Calculated properties

Task: estimate the rev-vdW-DF2 result for an ordered monolayer of the phosphonic acid C6H7O3P (R-PO(OH)2 → RPO3H* + ½ H2, R = phenyl) on bare (0001) surface of θ-TaN ending in an Ta layer (3.36 molecules/nm², 1 per cell) (remark: this kind of calculation missed its lab check; a packing that reacted further is lower, so the layer may not last).
Answer: coating thickness t (highest atom of the surface before coating to highest atom of the monolayer, H ignored) 7.3 Å

Task: estimate the rev-vdW-DF2 result for an ordered monolayer of the amine C8H19N (R-NH2 → RNH2*, R = octyl) on clean Ti(0001) (4.49 molecules/nm², 1 per cell) (remark: this kind of calculation missed its lab check; r2SCAN+rVV10's magnetism here may be an artefact; without spin, though the layer may be magnetic).
Answer: coating thickness t (highest atom of the surface before coating to highest atom of the monolayer, H ignored) 10.8 Å

Task: estimate the rev-vdW-DF2 result for an ordered monolayer of the carboxylic acid C5H10O2 (R-COOH → RCOO* + H*, R = butyl, H* on a surface anion) on clean AlN(10$\bar{1}$0) (3.24 molecules/nm², 1 per cell) (remark: this kind of calculation missed its lab check).
Answer: coating thickness t (highest atom of the surface before coating to highest atom of the monolayer, H ignored) 5.1 Å

Task: estimate the rev-vdW-DF2 result for an ordered monolayer of the phosphonic acid C6H6F9O3P (R-PO(OH)2 → RPO3H* + ½ H2, R = 1H,1H,2H,2H-perfluorohexyl) on clean TiN(100) (3.2 molecules/nm², 2 per cell) (remark: this kind of calculation missed its lab check).
Answer: coating thickness t (highest atom of the surface before coating to highest atom of the monolayer, H ignored) 10.0 Å

Q: What does rev-vdW-DF2 give for an ordered monolayer of the thiol C11H25NS (R-SH → RS* + ½ H2, R = 11-aminoundecyl) on clean NiAl(110) (3.46 molecules/nm², 2 per cell) (remark: this kind of calculation missed its lab check)?
A: The coating thickness t (highest atom of the surface before coating to highest atom of the monolayer, H ignored) is 10.8 Å.

Task: estimate the rev-vdW-DF2 result for an ordered monolayer of the amine C6H7N (R-NH2 → RNH2*, R = phenyl) on clean Au(111) (3.43 molecules/nm², 1 per cell) (remark: this kind of calculation missed its lab check; without the herringbone reconstruction).
Answer: coating thickness t (highest atom of the surface before coating to highest atom of the monolayer, H ignored) 5.0 Å

Task: estimate the rev-vdW-DF2 result for an ordered monolayer of the carboxylic acid C13H26O2 (R-COOH → RCOO* + ½ H2, R = dodecyl) on clean TiC(100) (3.57 molecules/nm², 1 per cell) (remark: this kind of calculation missed its lab check).
Answer: coating thickness t (highest atom of the surface before coating to highest atom of the monolayer, H ignored) 12.5 Å

Q: What does rev-vdW-DF2 give for an ordered monolayer of the phosphonic acid C8H19O3P (R-PO(OH)2 → RPO3* + H2, R = octyl) on bare Ta(110) (4.35 molecules per nm², 1 per cell) (remark: this kind of calculation missed its lab check)?
A: The coating thickness t (highest atom of the surface before coating to highest atom of the monolayer, H ignored) is 11.3 Å.

Q: What does rev-vdW-DF2 give for an ordered monolayer of the phosphonic acid C11H26NO3P (R-PO(OH)2 → RPO3H* + H*, R = 11-aminoundecyl, H* on a surface anion) on bare α-Al2O3(0001) (5.11 molecules per nm², 1 per cell) (remark: this kind of calculation missed its lab check; protons moved, so the layer isn't quite the equation's product; includes a rearrangement of the surface)?
A: The coating thickness t (highest atom of the surface before coating to highest atom of the monolayer, H ignored) is 15.9 Å.

Task: estimate the rev-vdW-DF2 result for an ordered monolayer of the alcohol C8H18O (R-OH → RO* + H*, R = octyl, H* on a surface anion) on rutile SnO$_2$, clean (110) surface (3.11 molecules/nm², 2 per cell) (remark: this kind of calculation missed its lab check; sensitive to the slab's thickness).
Answer: coating thickness t (highest atom of the surface before coating to highest atom of the monolayer, H ignored) 6.2 Å

Task: estimate the rev-vdW-DF2 result for an ordered monolayer of the phosphonic acid C4H11O3P (R-PO(OH)2 → RPO3H* + H*, R = butyl, H* on a surface anion) on bare tetragonal SrTiO3(001), SrO-ended (3.3 molecules per nm², 1 per cell) (remark: this kind of calculation missed its lab check; protons moved, so the layer isn't quite the equation's product).
Answer: coating thickness t (highest atom of the surface before coating to highest atom of the monolayer, H ignored) 5.0 Å

Q: What does rev-vdW-DF2 give for an ordered monolayer of the amine C10H6F17N (R-NH2 → RNH2*, R = 1H,1H,2H,2H-perfluorodecyl) on rutile TiO$_2$, clean (110) surface (2.61 molecules/nm², 1 per cell) (remark: this kind of calculation missed its lab check; sensitive to the slab's thickness)?
A: The coating thickness t (highest atom of the surface before coating to highest atom of the monolayer, H ignored) is 10.0 Å.

Task: estimate the rev-vdW-DF2 result for an ordered monolayer of the alcohol C8H18O (R-OH → RO* + H*, R = octyl, H* on a surface anion) on clean MgO(100) (3.79 molecules/nm², 1 per cell) (remark: this kind of calculation missed its lab check; protons moved, so the layer isn't quite the equation's product).
Answer: coating thickness t (highest atom of the surface before coating to highest atom of the monolayer, H ignored) 8.6 Å

Task: estimate the rev-vdW-DF2 result for an ordered monolayer of the alcohol C10H5F17O (R-OH → RO* + ½ H2, R = 1H,1H,2H,2H-perfluorodecyl) on clean W(110) (2.83 molecules/nm², 1 per cell) (remark: this kind of calculation missed its lab check).
Answer: coating thickness t (highest atom of the surface before coating to highest atom of the monolayer, H ignored) 11.8 Å

Q: What does rev-vdW-DF2 give for an ordered monolayer of the phosphonic acid C12H11O3P (R-PO(OH)2 → RPO3H* + ½ H2, R = biphenyl-4-yl) on clean Al(111) (3.63 molecules/nm², 1 per cell) (remark: this kind of calculation missed its lab check)?
A: The coating thickness t (highest atom of the surface before coating to highest atom of the monolayer, H ignored) is 10.3 Å.

Q: What does rev-vdW-DF2 give for an ordered monolayer of the phosphonic acid C6H7O3P (R-PO(OH)2 → RPO3H* + ½ H2, R = phenyl) on bare WC(0001), ending in W (3.9 molecules/nm², 2 per cell) (remark: this kind of calculation missed its lab check)?
A: The coating thickness t (highest atom of the surface before coating to highest atom of the monolayer, H ignored) is 7.3 Å.

Task: estimate the rev-vdW-DF2 result for an ordered monolayer of the alcohol C8H18O (R-OH → RO* + H*, R = octyl, H* on a surface anion) on adsorbate-free hexagonal-phase La$_2$O$_3$(0001) (3.74 molecules/nm², 2 per cell) (remark: this kind of calculation missed its lab check; includes a rearrangement of the surface).
Answer: coating thickness t (highest atom of the surface before coating to highest atom of the monolayer, H ignored) 7.5 Å

Task: estimate the rev-vdW-DF2 result for an ordered monolayer of the phosphonic acid C18H39O3P (R-PO(OH)2 → RPO3H* + ½ H2, R = octadecyl) on bare Rh(111) (3.22 molecules per nm², 1 per cell) (remark: this kind of calculation missed its lab check).
Answer: coating thickness t (highest atom of the surface before coating to highest atom of the monolayer, H ignored) 16.7 Å

Task: estimate the rev-vdW-DF2 result for an ordered monolayer of the thiol C7H8S (R-SH → RS* + H*, R = benzyl, H* on a surface anion) on bare monoclinic HfO2(001) (2.53 molecules per nm², 2 per cell) (remark: this kind of calculation missed its lab check; includes a rearrangement of the surface).
Answer: coating thickness t (highest atom of the surface before coating to highest atom of the monolayer, H ignored) 4.4 Å

Task: estimate the rev-vdW-DF2 result for an ordered monolayer of the alkene C6H12 (Ge-H* + R-CH=CH2 → Ge-CH2CH2R*, R = butyl) on H-terminated Ge(111) (one H per surface Ge atom) (3.61 molecules/nm², 1 per cell) (remark: this kind of calculation missed its lab check).
Answer: coating thickness t (highest atom of the surface before coating to highest atom of the monolayer, H ignored) 6.4 Å